Simulation summary

Formula; Space group; Case; Theory; Remark; Result
UHg2; P6/mmm; (11-20) surface, 7.6 Å film; r2SCAN meta-GGA; -; "D(E) averaged from about 0.2 eV below to about 0.2 eV above E_F 0.893 states/eV per atom; spin polarisation near the Fermi level 11.57 %; maximum atom-resolved spin moment 3.128 μ_B"
AgBr2Cl6Cu3; Cm; -; rev-vdW-DF2; -; "D(E) averaged from about 0.4 eV below to about 0.4 eV above E_F 0.513 states/eV per atom; spin polarisation near the Fermi level -12.85 %; maximum atom-resolved spin moment 0.459 μ_B; energy of mixing ΔE_mix (reference states: Ag2BrCl3 and Cu2BrCl3, both in space group Pm) 0.797 meV atom⁻¹"
LaSnZr2; Cmcm; (0 0 1) facet, 8.8 Å thick film; AM05; -; work function Φ 2.6 eV
La3Pd12Ti; P4/mmm; -; r2SCAN meta-GGA; -; D(E) averaged from about 0.4 eV below to about 0.4 eV above E_F 0.268 states/eV per atom
PtSi2Ti2; P4/mbm; (1 0 0) facet, 9.3 Å thick film; r2SCAN+SOC; -; work function Φ 3.9 eV
S4Sb4Se4Si; Imm2; -; TPSSh; -; median energy of optical transitions 3.984 eV
MgLa2Y; C2/m; -; r2SCAN+SOC; -; D(E) averaged from about 0.4 eV below to about 0.4 eV above E_F 1.181 states/eV per atom
LaNi3Zn2; Cmcm; (1 1 0) facet, 18.4 Å thick film; HSE06 hybrid DFT; -; computed band-gap energy 0.0 eV
Ru2SiTi; Fm-3m; (1 1 0) facet, 10.5 Å thick film; optB88-vdW; -; D(E) averaged from about 0.2 eV below to about 0.2 eV above E_F 0.420 states/eV per atom
Na2HgSnSe4; I-4; (100) surface, 13.5 Å film; DFT (PBEsol); -; surface energy γ 0.2 J m-2
FeSi-type RuSi; P213; Cu substituting for Si, 1 in 16; r2SCAN meta-GGA; -; computed gap between the highest occupied and lowest unoccupied levels 0.000 eV
HgK2Te2; Ibam; substitutional bismuth impurity at the tellurium site, 1 out of 12; HSE06 hybrid DFT; -; "lattice constant a 7.397 Å; b 14.36 Å; c lattice constant 7.457 Å; doped-site bond distance d_avg, averaged over the 2 nearest neighbours 2.861 Å; ΔV/V (per-atom volumes) 0.626 %"
SnTi2Zn5; Pbam; substitutional cadmium impurity at the zinc site (site 3 of 3), 1 out of 20; HISS; -; D(E) averaged from about 0.4 eV below to about 0.4 eV above E_F 0.321 states/eV per atom
CSc4Sn2; I4/mmm; (0 0 1) facet, 22.2 Å thick film; HSE06 hybrid DFT; doubtful: it includes the strain energy of another functional's geometry; surface energy γ 0.7 J m-2
Ni3V2; Cmcm; (1 0 0) facet, 6.3 Å thick film; HSE06 hybrid DFT; -; net magnetic moment μ 1.2 Bohr magnetons per atom
MnPt2Ta; I4/mmm; -; DFT (PBEsol); -; "D(E) averaged from about 0.2 eV below to about 0.2 eV above E_F 0.570 states/eV per atom; mean magnitude of the group velocity on the Fermi surface 4.803 10⁵ m/s; spin polarisation near the Fermi level -20.26 %; Voigt–Reuss–Hill shear modulus 124.9 GPa; aggregate Young's modulus Y (VRH) 321.3 GPa; elastic modulus C11 336.1 GPa"